Task: estimate the r2SCAN+rVV10 result for K2Zn3SnAs4 in #8.
Answer: field gradient Vzz (Sn) -4.33 ×10²¹ V/m² and field gradient's asymmetry (Sn) 0.36

Q: What does r2SCAN + spin-orbit coupling give for SnVSbO6 in P-31c?
A: The orbital moments (spins along c, V) is -0.024 μB and the orbital moments (spins along a, V) is -0.032 μB.

Q: What does DFT-r2SCAN give for MoPt2Zn in #123?
A: The quadrupole coupling size (Zn) is 4.34 MHz and the highest NQR line (Zn) is 1.30 MHz.

Task: estimate the r2SCAN+rVV10 result for C13H10BrNO2 in #2.
Answer: electron effective mass 12.00 m_e

Task: estimate the r2SCAN+U result for KTlUBr6 in #163.
Answer: sizes of spin moments (with spin-orbit coupling, U) 1.85 μB and net spin moment (with spin-orbit coupling) 1.90 μB per formula unit

Q: What does DFT-r2SCAN give for perovskite SrOsO3 in #62?
A: The resistivity times mean free path along worst axis is 25.7 ×10⁻¹⁶ Ω m² and the spin polarisation of current is -99 %.

Task: estimate the DFT-HSE06 result for Sc2InSe4 in #63.
Answer: theoretical band gap 0.0 eV

Q: What does DFT-r2SCAN give for SrBr2·H2O in #62?
A: The quadrupole coupling size (O) is 8.57 MHz and the highest NQR line (O) is 2.34 MHz.